Computed values

Mg2FeTaN4 (P2/m) by SevenNet-0 (machine-learned potential) (remark: not the ground state) => bulk modulus 160 GPa